First-principles data

| compound | space group | system | functional | remark | ¹⁷⁷Hf isotropic hyperfine parameter a_iso [MHz] | axial part (A∥ − A_iso)/2 of the ¹⁷⁷Hf hyperfine tensor [MHz] |
|---|---|---|---|---|---|---|
| o-HfO2 | Pca2_1, #29 | complex of a Zr-for-Hf substitution and a Zr-for-Hf substitution, charge -1, spin 1/2, about C1 symmetry, nucleus: Hf with 7 O at 2.05 to 2.21 Å, 3.4 Å from the atom with the most spin | r²SCAN on HSE06 geometries | hardly checked against measurements for such a metal; the electron may be partly the host's own; the isotropic part lacks core polarization | -7.65 | 0.72 |